Computed values

crystal & space group & system & method & result \\
\hline
silver zirconium chloride (Ag$_{2}$ZrCl$_{6}$) & R$\bar{3}$ & - & DSH & computed direct gap E$_{g}$,dir 5.574 eV \\
Zr-Ni-Au-Al compound ZrNiAuAl & P$\bar{3}$m1 & - & DFT (PBEsol) & elastic tensor component C$_{33}$ 261.6 GPa; elastic tensor component C$_{44}$ 66.12 GPa; VRH Poisson's ratio 0.307; longitudinal wave speed c$_{L}$ in a polycrystal 5.105 km s⁻¹; transverse sound velocity v$_{t}$ of the polycrystalline aggregate 2.691 km s⁻¹; θ$_{D}$ from the mean sound velocity 353.9 K \\
Ca-Rh-Ni compound Ca$_{2}$Rh$_{3}$Ni & R$\bar{3}$m & uniaxial strain ε = -2% along [1$\bar{1}$00] & hybrid DFT (HSE06) & mean atomic volume 16.8 Å³/atom \\
ordered Hg$_{0.6}$Zn$_{0.4}$Se & R3m & - & SevenNet-0 (machine-learned potential) & G$_{VRH}$ 13.00 GPa; E$_{Hill}$ 35.68 GPa; elastic tensor component C$_{11}$ 65.94 GPa; elastic tensor component C$_{12}$ 35.81 GPa; elastic tensor component C$_{13}$ 33.94 GPa; elastic tensor component C$_{33}$ 80.56 GPa \\
magnesium sodium indium selenide (Mg$_{2}$NaInSe$_{4}$) & Cm & - & PET-MAD-S 1.6 (machine-learned potential) & lowest optical-branch frequency at the BZ center (negative for an imaginary mode) 32.81 cm-1 \\
copper silicide (CuSi$_{2}$) & Fm$\bar{3}$m & - & hybrid DFT (HSE06) & N(E) within ~0.2 eV of E$_{F}$ 0.310 states/eV per atom; ⟨v$_{F}$⟩ 12.51 10⁵ m/s; elastic tensor component C$_{11}$ 123.5 GPa; elastic tensor component C$_{12}$ 103.8 GPa; elastic tensor component C$_{44}$ -22.49 GPa \\
VSn$_{2}$S$_{2}$Se$_{4}$ & P3m1 & - & rVV10 & magnetic moment per atom 0.12 μB/atom \\
tantalum antimonide (TaSb$_{4}$) & C2/c & - & hybrid DFT (HSE06) & ΔH$_{f}$ 0.10 eV per atom \\
nickel copper silicide (NiCu$_{2}$Si) & I4/mmm & - & BLYP & ΔH$_{f}$ -0.01 eV per atom \\
barium tin sulfide (Ba$_{3}$SnS$_{4}$) & Pmm2 & P = 6 GPa & r2SCAN+SOC & mean atomic volume 27.0 Å³/atom \\
Ca6Pd2SbAu3 & Immm & - & MACE-MPA-0 (machine-learned potential) & G$_{VRH}$ 22.13 GPa; E$_{Hill}$ 57.26 GPa; maximum zone-centre phonon frequency ω$_{max}$ of the modelled cell 187.6 cm-1; energy relative to the composition-weighted average of Ca$_{2}$PdAu and Ca$_{2}$SbAu in their Fm$\bar{3}$m forms 10.69 meV atom⁻¹; VRH Poisson's ratio 0.294; longitudinal wave speed c$_{L}$ in a polycrystal 3.378 km s⁻¹ \\
Al$_{3}$B$_{2}$As$_{5}$ & Imm2 & - & DFT (LDA) & ΔH$_{f}$ -0.16 eV per atom \\